Simulation summary

- orthorhombic Ca2Si (Pnma), -3% uniaxial strain along [010], other dimensions held: HSE06@PBE theoretical bandgap 0.81 eV; vs measured: unstrained Ca2Si (Pnma): band gap 0.9 eV (298 K)
- calcium lanthanum germanide (Ca3LaGe8) (P-4m2), +1% isotropic strain within the (100) plane: DFT-PBE theoretical bandgap 0.00 eV